Compound	Case	Theory	Remark	Result
amorphous SiO2 with a surface OH density of 4.1 nm⁻²	band of the symmetric C-H stretch of CH3 bonded to N (2 modes per cell) at the reacting site before the step (O)2Hf(NEtMe)2* + H2O → (O)2Hf(NEtMe)(OH)* + HNEtMe (earlier: Hf(NEtMe)4 binds at O-H and loses NEtMe as HNEtMe, then the grafted group loses NEtMe as HNEtMe to another O-H), 1.5 nm² per periodic cell	DFT (PBEsol)	one small patch, and a learned potential made the glass	mean length of the stretching bonds 1.110 Å
aluminum nitride	germanium-on-aluminum substitution next to a native nitrogen interstitial, charge +1, spin 1/2, about Cs symmetry, nucleus: N with 1 N at 1.34 Å, 1 Ge at 1.83 Å and 1 Al at 1.88 Å, part of the defect and with the most spin	HSE06 hybrid DFT	-	net p spin on the atom (in its PAW sphere) 0.378 electrons
CF2 adsorbed on F-terminated Si(111), with one F on each top Si atom	coverage 0.87 per nm², reacted: CF3 (with F from the surface, on Si)	rev-vdW-DF2//r2SCAN+rVV10	not checked against measurements; an idealized termination; other products may be lower	reactive adsorption energy from the gas (negative if exothermic) -1.25 eV
Si_3≡C• defect near the interface of SiO2 on the polar faces of 4H-SiC	0.8 Å into the 4H-SiC from interface 2, the C face, (000-1), of 4H-SiC against SiO2, total charge 0, reaction: C• + NH3 → C-NH2 + H	HSE06 hybrid DFT	one path at one site in one model; not checked against measurements	forward barrier 1.88 eV; reverse barrier 0.82 eV; reaction energy (final less initial state) 1.06 eV
the reaction Ru(C6H6)(tmm)* → Ru(CH2C(CH)CH2)(C6H6)* + H* on Ru(0001) precovered with 7.5 NH per nm²	1.59 nm² cell, tmm: trimethylenemethane	optB88-vdW//rev-vdW-DF2	the same calculation in rev-vdW-DF2 missed its lab check on clean surfaces' barriers; the layer has a lower arrangement that the search missed	activation barrier from the adsorbed reactant 0.75 eV; energy of the transition state less that on the clean surface, both relative to the gas 0.93 eV
polar orthorhombic (Pca21) ZrO2 with Y on 12.5% of the cation sites and compensating vacancies on 3.12% of the O sites	(001) film, εxx = εyy = 0%, single SQS cell (Zr28Y4O62)	r2SCAN meta-GGA	not checked against measurements; a more distorted form of the stress-free polar phase is lower	lattice constant a 5.298 Å; lattice constant b 5.112 Å; lattice constant c 5.166 Å
Si on Ga's site with added H near the interface of pseudomorphic Al0.25Ga0.75N on GaN(0001)	Al0.25Ga0.75N/GaN interface 1, gallium-polar (0001) orientation of the GaN, 3.6 Å into the GaN	HSE06 hybrid DFT	one site in one model; a metastable level; the passivant doesn't stay bonded at the defect; this method missed its lab check	transition level above valence band of GaN (+1/0) 1.30 eV
gas-phase oxidative addition Ru(acac)2(CO) + N2H4 → Ru(acac)2(NH2)2(CO)	acac: acetylacetonate	r2SCAN-D4//ωB97X-D3(BJ)	the same calculation in ωB97M-V missed its lab check on activation energies; spin-contaminated	transition-state enthalpy at 298 K (relative to the separated reactants, singlet path, step 1 of 2) 15.2 kJ/mol
a parallel bilayer of CdI2-type ZnCl2 on HfS2 in AbC AbC stacking	sites lettered from the bottom, anions in capitals, strained to a common lattice	rev-vdW-DF2	not checked against measurements	valence band maximum relative to the vacuum above -6.388 eV; conduction band minimum relative to the vacuum above -5.301 eV
reaction Ta((CH3)3CN)(N(CH3)2)2(NH2)* + H* → Ta((CH3)3CN)(N(CH3)2)(NH2)* + HN(CH3)2* on N-terminated ε-TaN(10-11)	-	harmonic transition-state theory on RPBE//rev-vdW-DF2	-	log10 of the forward rate constant in s⁻¹ (200 °C, per site at unit coverages) -5.1; log10 of the forward rate constant in s⁻¹ (300 °C, per site at unit coverages) -1.7; log10 of the forward rate constant in s⁻¹ (400 °C, per site at unit coverages) 0.6
clean W(110)	N atom (in C8H24N4Ta; bonded to 2 C and Ta) of reacted Ta(NMe2)5 (split into C8H24N4Ta (on W) and C2H6N (on W)), coverage = 0.88/nm2	r2SCAN ΔSCF on r2SCAN+rVV10 geometries	not checked against measurements; other products may be lower	initial-state part of the N 1s shift (relative to N bonded to 2 C and Ta in gaseous Ta(NMe2)5, a mean over 5 such atoms, after adding the adsorbate-free surface's work function) 1.70 eV
zinc-blende ZnS(110) with 1 ML of H2S (one per surface Zn), one-third dissociated into SH and H	band of the less bonded S-H stretch of hydrogen-bonded SH2 bonded to Zn (2 modes per cell) at the reacting site before the step S-H* + MoO2Cl2 → S-MoO2Cl* + HCl, 1.2 nm² per periodic cell	rev-vdW-DF2	not checked against measurements	infrared intensity (per cell, field normal to the surface) 0.5 km/mol